First-principles data

Compound  Functional  Lowest plasmon energy for the electric field along the most conductive direction or averaged over directions [eV]
CsCl-type ScRu  r2SCAN, for the best-conducting or the mean polarisation  11.07